At the r2SCAN molecular dynamics level, a recoiling Si atom in Si (space group Fd-3m) (bonded to 4 Si, 144-atom cell at 0 K, kicked about 3° off [311], 32° from pointing at a bonded neighbour, on a line that passes 1.2 Å from the Si atom 2.0 Å ahead) (remark: not checked against measurements; the damage lies in a narrow window, as a stronger kick left none; may be too low, as the damage wasn't relaxed; from the kinematics of one head-on collision with a free atom) shows a threshold Xe ion energy for any lasting displacement damage of 19.6 eV and a knock-on threshold Eth (incident electron energy, any stable defect) of 129 keV.

At the r2SCAN molecular dynamics level, a knocked-on silicon atom in silicon nitride (182-atom β-Si₃N₄-type supercell at 0 K, struck atom bound to 4 N atoms, momentum transferred in the [-0.11 -0.13 0.24 1] direction, 23° off the direction of a bonded atom, along a line passing 0.7 Å from the N atom 1.6 Å further on) (remark: not checked against measurements; from the kinematics of one head-on collision with a free atom) shows a threshold Xe ion energy for any lasting displacement damage of 92.7 eV and a knock-on threshold Eth (incident electron energy, any stable defect) of 471 keV.